Computed values

At the transition-state theory on optB88-vdW//r2SCAN+rVV10 level, the reaction O-H* + HfCp2Me2 → O-Hf(C5H5)2Me* + CH4 (HfCp2Me2 = bis(cyclopentadienyl)dimethylhafnium) at a full inhibitor layer of (dimethylamino)trimethylsilane (bound by SiMe3(NMe2) + H* → SiC3H9* + C2H7N; 2.5 per nm²), less one molecule per cell, on amorphous HfO2 with 6.7 OH/nm² (10 Pa gas pressure, 1.19 nm² cell) (remark: not checked against measurements; one patch of a glass that a learned potential made; with estimated vibrations) shows a log10 of the site-normalized net reaction rate in s⁻¹ at 150 °C, with competing channels neglected of -2.8, a log10 of the site-normalized net reaction rate in s⁻¹ at 250 °C, with competing channels neglected of -2.4 and a log10 of the site-normalized net reaction rate in s⁻¹ at 350 °C, with competing channels neglected of -2.5.
At the transition-state theory on optB88-vdW//r2SCAN+rVV10 level, the reaction HfCp(OMe)3 → Hf(C5H5)(OMe)2* + OMe* (HfCp(OMe)3 = (cyclopentadienyl)trimethoxohafnium) on amorphous Al2O3 with 7.2 OH per nm² (1.11 nm² cell, gas at 10 Pa) (remark: r2SCAN+rVV10 missed its lab check on sticking probabilities; a lower path may exist; crowded by its periodic images; one patch of a glass that a learned potential made; the slab has a lower form; with estimated vibrations) shows a lg(k/s⁻¹) for the reaction starting from the adsorbed state, 250 °C of 6.9.
According to r2SCAN + harmonic transition-state theory on rescaled RPBE geometries and vibrations, carbon hopping between interstitial positions in Ni (Fm-3m) (ferromagnetic state) (remark: the same calculation in RPBE missed its lab check on diffusivities; this functional tends to overestimate metals' moments) has a log10 of the diffusion coefficient in m²/s at 100 °C of -28.7, a log10 of the diffusion coefficient in m²/s at 400 °C of -18.4, a log10 of the diffusion coefficient in m²/s at 800 °C of -13.6, an activation energy for diffusion from the Arrhenius slope at 400 °C of 1.73 eV and a log10 D0 (D0 in m²/s, T = 400 °C) of -5.4.
At the RPBE on r2SCAN+rVV10 geometries level, one Zn atom on free-standing monolayer h-BN with a single B vacancy (remark: not checked against measurements; leaving the opening costs more) shows a barrier to cross the sheet from its landing position of 0.82 eV.
At the r2SCAN+rVV10 level, the reaction [C6H5N]H* + TaCl5 → [C6H5N]TaCl4* + HCl at a full inhibitor layer of aniline (bound by aniline → C6H6N* + ½ H2; 2.6 per nm²) on clean Mo(110) surface (1.54 nm² surface unit cell) shows a Bader partial charge on the reacting N atom in the transition-state structure of -1.33 e, a Bader partial charge on the reacting H atom in the transition-state structure of 0.41 e, a Bader partial charge on the reacting Ta atom in the transition-state structure of 2.55 e and a Bader partial charge on the reacting Cl atom in the transition-state structure of -0.53 e.
At the DFT-HSE06 level, substitutional Si at the C site near the interface between SiO2 and the polar faces of 4H-SiC (SiO2/4H-SiC(000-1) (C face) interface 2, site in the 4H-SiC 3.0 Å from the interface, 4 Si neighbours) (remark: one site in one model; one charge is only metastable; includes a wider rearrangement of the stack; this method missed its lab check; includes rebonding) shows an optical charge-transition level from charge +2 to +1, relative to the 4H-SiC VBM of 1.61 eV, an ionic relaxation energy in charge state +1 after a vertical transition from charge state +2 of 1.71 eV and a mass-weighted atomic displacement on charge capture or emission, ΔQ (+2/+1) of 12.1 amu^½ Å.
According to r2SCAN with HSE06 band edges, Rh on Si's site in diamond cubic Si (Fd-3m) (remark: a charge may not be stable) has a lowest stable charge state q of -1 e.
At the r2SCAN ΔSCF on r2SCAN+rVV10 geometries level, a C atom (bonded to 2 H, C and Ga, and to Ti of the surface; one of 2 alike) of intact adsorbed GaEt3 on pristine TiN (100) facet (surface coverage 0.86 nm⁻²) (remark: its lab check passed, but had no case like this; the hole is probably overscreened in this small cell) shows a C 1s core-level binding energy relative to EF (calibrated against one experimental peak) of 284.68 eV.
At the DFT-r2SCAN level, monoclinic (P21/c) ZrO2 with uncompensated vacancies on 1.56% of the O sites (clamped to the polar phase's (111) plane at +2% biaxial strain, in its own lowest orientation, Zr32O63 cell) (remark: not checked against measurements) shows a shortest pseudocubic lattice parameter of 4.984 Å, an intermediate axis length of the pseudocubic unit cell of 5.141 Å and a length of the longest pseudocubic cell edge of 5.352 Å.
At the HSE06 on r2SCAN geometries level, an In atom (bonded to 6 O; 3.07 Å from the defect) at interstitial H (charge +1; as a hydroxyl; nearest metals In at 2.6 Å, Zn at 2.7 Å, In at 2.8 Å, Ga at 3.0 Å and In at 3.1 Å) in reduced-density amorphous InGaZnO4 (ρ = 5.53 g cm⁻³) (remark: such values missed their lab check, which had only other elements; a learned potential made the glass) shows an indium-115 quadrupolar coupling C_Q of -159 MHz.
At the r2SCAN with spin–orbit coupling + Boltzmann transport with a constant mean free path level, La3Pd4Ge4 (Immm) (crystal structure from r²SCAN, cell edges a, b, c in order of increasing length) (remark: the same calculation in r2SCAN missed its lab check; so anisotropic that a polycrystal's value can lie far from the mean) shows an initial slope dρ_H/dB of the ordinary Hall resistivity for B ∥ a at 295 K (negative if electron-like) of 3.95 ×10⁻¹⁰ m³/C, an initial slope dρ_H/dB of the ordinary Hall resistivity for B ∥ b at 295 K (negative if electron-like) of 2.79 ×10⁻¹⁰ m³/C, a low-field ordinary Hall coefficient RH at 295 K for B ∥ c of -0.533 ×10⁻¹⁰ m³/C and an ordinary RH at 295 K (low-field limit, directional average, negative if electron-like) of 2.07 ×10⁻¹⁰ m³/C.
According to harmonic transition-state theory on rev-vdW-DF2, the reaction cyclo[C(CH3)CH2CH2CHCH]* → MeCpH* + H* on Si-terminated PtSi(011) (axes b < a < c) (MeCpH: 1-methylcyclopentadiene) (remark: this method missed its lab check on barriers) has a log10 of the forward rate constant in s⁻¹ at 200 °C of 4.6, a log10 of the forward rate constant in s⁻¹ at 300 °C of 6.3, a log10 of the forward rate constant in s⁻¹ at 400 °C of 7.4 and a log10 of the backward rate constant in site⁻¹ s⁻¹ at 300 °C and unit coverages of 2.0.
According to HSE06 on r2SCAN geometries, an O atom (bonded to 3 In and 1 Zn; 3.31 Å from the defect) at an O vacancy holding one H (charge +1; as H on metal; the missing O was bonded to 1 In, 1 Ga and 2 Zn; nearest metals Zn at 1.8 Å, Zn at 2.1 Å, In at 2.5 Å, Ga at 2.9 Å and Zn at 3.4 Å) in amorphous 4:2:3 indium-gallium-zinc oxide (remark: such values missed their lab check; a learned potential made the glass; the sign means little, as η is near 1) has a ¹⁷O C_Q of -2.10 MHz.
At the a mean-field microkinetic model on optB88-vdW//rev-vdW-DF2 (worse than guessing on published processes) level, thermal ALD of TiSi2 on Si-terminated C54-TiSi2(111) from Ti(CH3CH(CH3)O)4, then SiHCl3, then H2 (doses: 10 Pa for 2 s then 100 Pa for 10 s then 100 Pa for 10 s, with 5 s purges) (remark: this model missed its lab check; the model has no sink for the precursor's carbon, so any that stays limits growth; saturation is unsure, as dense layers rebuild the surface; etching, with solid TiC favoured; that may be false, as this functional puts deposition too far uphill) shows a net per-cycle Si growth at 200 °C of -1.8 atoms/nm² and a net per-cycle Ti growth at 200 °C of -0.92 atoms/nm².
According to DFT-PBEsol, Mg/Ta-substituted BaTiO3 in the perovskite structure (1 Ti-site Mg and 2 Ti-site Ta per 8 f.u.) (most favorable arrangement found, cell and ions relaxed, space group Cm (No. 8), referred to pseudo-cubic axes a ≤ b ≤ c) (remark: not checked against measurements; includes local shifts around the defects) has a mean polar displacement Δ_Ti along a of 0.060 Å, an average polar shift of Ti in the b direction of 0.099 Å and an average Ti polar off-centering along c of 0.099 Å.
According to rev-vdW-DF2, the elementary step SiCl2I* → SiClI* + Cl* at the Ni/Si-terminated (111) surface of NiSi has a Cl-Si bond length in the transition state (breaking bond) of 2.86 Å, an abs(ν_imag) at the TS, rigid slab of 44 cm-1, a Q_ads^TS (Bader, net) of -0.45 e and an E_ZPE(TS) − E_ZPE(IS) of -0.01 eV.